First-principles data

At the HSE06 hybrid DFT level, RbCs3O4 (space group C2) shows a theoretical band gap of 3.4 eV.
According to r²SCAN+D4, alpha-Bi2O3 (space group P21/c) has a theoretical band gap of 2.8 eV. Experiment gives Bi2O3 (P21/c) a band gap of 2.8 eV (approximate).
According to HSEsol, CrRbF6 (space group R-3) (-3.6% (0001) biaxial strain, out-of-plane dimension fixed) has a theoretical band gap of 2.8 eV.
At the rSCAN level, AlGaNAs (space group P2221) (ε_biax = -1% in the (010) plane) shows a theoretical band gap of 0.0 eV.
According to HSE12s, SnIn5 (space group C2/m) has a theoretical band gap of 0.0 eV.
At the HSE06+D3(BJ) level, Pt4S3Se5 (space group P3m1) (+3% (0001) biaxial strain, out-of-plane dimension fixed) (remark: doubtful: it relaxed to a cell whose proportions differ from the given one's by over 8%) shows a theoretical band gap of 0.0 eV.
At the HSE06 hybrid DFT level, Zn3Se2Te (space group Imm2) (ε_biax = -3% in the (001) plane) shows a theoretical band gap of 2.0 eV.
At the HSE06 hybrid DFT level, Ac2CdO4 (space group I4/mmm) (fixed MgAc2O4 cell) (remark: doubtful) shows a theoretical band gap of 0.2 eV.
According to TM, Cu3Al (space group P4/mmm) has a theoretical band gap of 0.0 eV.
According to HSE06 hybrid DFT, SnAg2MgSe4 (space group I-4) has a theoretical band gap of 1.2 eV.
At the OFR2 level, Ta2NbSiC4 (space group P3m1) shows a theoretical band gap of 0.0 eV.
According to DFT (PBEsol), Ru2Mg2P (space group P4/mbm) has a theoretical band gap of 0.0 eV.
According to MS0, Sc3As2S (space group P-3m1) (+3.6% (0001) biaxial strain, out-of-plane dimension fixed) has a theoretical band gap of 0.0 eV.
At the r²SCAN+rVV10 level, CSi3 (space group C2/m) shows a theoretical band gap of 0.0 eV.
At the rVV10 level, ScGaS3 (space group P21/m) shows a theoretical band gap of 1.6 eV.
At the HSE06 hybrid DFT level, AlGa3BAs5 (space group R3m) shows a theoretical band gap of 0.8 eV.
According to r²SCAN+D3(BJ), In3AgP2Se2 (space group P-4m2) has a theoretical band gap of 0.4 eV.
At the evGW0@PBEsol level, Ca2BaS3 (space group Immm) shows a theoretical band gap of 3.5 eV.
At the HSE06 hybrid DFT level, Ga4BSb5 (space group R3m) (fixed Al4BSb5 cell) shows a theoretical band gap of 0.0 eV.
According to HSE06 hybrid DFT, L12 CoNi3 (+2.4% (001) biaxial strain, out-of-plane dimension fixed) has a theoretical band gap of 0.0 eV.
According to mBJ, TaNa2FrO4 (space group I-42m) has a theoretical band gap of 6.2 eV.
According to HSE06 hybrid DFT, IrSrRbH6 (space group F-43m) has a theoretical band gap of 4.5 eV.
At the SCAN level, MgLiNaSe2 (space group P3m1) (fixed NaLiMgS2 cell) shows a theoretical band gap of 3.3 eV.
According to HISS, AuTi3N (space group Pm-3m) (ε_biax = +2% in the (001) plane) has a theoretical band gap of 0.0 eV.
According to HISS+SOC, rock-salt tin monotelluride (space group Fm-3m) (remark: doubtful: so small a gap may close between the k-points) has a theoretical band gap of 0.1 eV. As measured, it has a band gap of 0.3 eV (0 K).
At the B1WC level, AlCsSbH (space group R3m) shows a theoretical band gap of 2.5 eV.
According to DFT-LDA, TiHfCN (space group R3m) (at a pressure of 7.5 GPa) has a theoretical band gap of 0.0 eV.
At the HSE06 hybrid DFT level, Ga5P3Sb2 (space group R3m) (ε_biax = +3% in the (11-20) plane) shows a theoretical band gap of 0.0 eV.
According to HSE06 hybrid DFT, WNbCN (space group I41md) has a theoretical band gap of 0.0 eV.
According to DFT (PBEsol), Cu3AuInSn (space group P3m1) has a theoretical band gap of 0.0 eV.
According to MS2, W2Nb (space group Cmmm) has a theoretical band gap of 0.0 eV.
According to r2SCAN meta-GGA, 4H-zinc(II) sulfide (space group P63mc) (under uniaxial strain of +2.4% in the [11-20] direction) has a theoretical band gap of 2.6 eV. In the lab, unstrained ZnS (4H, P63mc) shows a band gap of 3.85 eV.